Computed values

KIBr [C2/m, No. 12] / LDA (remark: doubtful: it includes the strain energy of another functional's geometry) / energy of mixing from KBr2 and KI2 in the C2/m structure -41.12 meV/atom